DFT results

transition-state theory on rev-vdW-DF2//r2SCAN+rVV10 predicts that the reaction Mo(CO)6 → MoC6O6(NH2)* (in which the surface's Si-N bond parts, with what it took from the surface in brackets) at a full inhibitor layer of butylamine (bound by BuNH2 → C4H11N*; 1.7 per nm²), less one molecule per cell, on non-crystalline Si3N4 with 4.3 surface NH2 and 4.3 surface NH per square nanometer (in-plane cell area 1.16 nm², pressure of the gas 10 Pa) (remark: not checked against measurements; its edge-sharing tetrahedra may be unusually reactive; one patch of a glass that a learned potential made; the slab has a lower form; with estimated vibrations) has a log10 of the rate constant of the reaction from the adsorbed state in s⁻¹ (250 °C) of 0.1.

transition-state theory on ωB97M-V//r2SCAN+rVV10 predicts that the reaction [C2H3O2]* + Ta(NMe2)5 → NMe2* + [C2H3O2]Ta(NMe2)4 (Ta(NMe2)5 = pentakis(dimethylamido)tantalum) at a full inhibitor layer of acetic acid (bound by AcOH + OH* → C2H3O2* + H2O; 3.4 per nm²) on amorphous SiO2 with 4.1 OH per nm² (1.45 nm² cell, gas at 10 Pa) (remark: not checked against measurements; from a constrained structure, not a true saddle; one patch of a glass that a learned potential made; the slab has a lower form; with estimated vibrations) has a log10 of the rate constant of the reaction from the adsorbed state in s⁻¹ (250 °C) of -6.1.